{"compound": "VB2 on 4H-SiC(0001)", "method": "r²SCAN", "interface energy E_int [J/m²]": 1.36}
{"compound": "TaB2 on 6H-SiC(0001)", "method": "r²SCAN", "interface energy E_int [J/m²]": 1.41}
{"compound": "ZrSi in contact with H-terminated diamond(001)", "method": "r²SCAN", "interface energy E_int [J/m²]": 2.12}
{"compound": "RuO2 in contact with ZnO(0001)", "method": "r²SCAN", "interface energy E_int [J/m²]": 1.68}
{"compound": "AuGa in contact with AlGaN2(000-1)", "method": "r²SCAN", "interface energy E_int [J/m²]": 1.64}
{"compound": "NbRh3 in contact with Si(001)", "method": "r²SCAN", "interface energy E_int [J/m²]": -0.70}
{"compound": "Ni3Sn4 in contact with AlGaN2(000-1)", "method": "r²SCAN", "interface energy E_int [J/m²]": 2.01}
{"compound": "Hf2Ga3 in contact with SiGe(001)", "method": "r²SCAN", "interface energy E_int [J/m²]": 0.82}
{"compound": "RhSi in contact with Si(001), with Ag segregated at the interface", "method": "r²SCAN", "interface energy E_int [J/m²]": 1.34}
{"compound": "VSi2 in contact with 6H-SiC(000-1)", "method": "r²SCAN", "interface energy E_int [J/m²]": 2.49}
{"compound": "Hf in contact with AlP(001)", "method": "r²SCAN", "interface energy E_int [J/m²]": -0.08}
{"compound": "TaPd3 on ZnO(0001)", "method": "r²SCAN", "interface energy E_int [J/m²]": 0.47}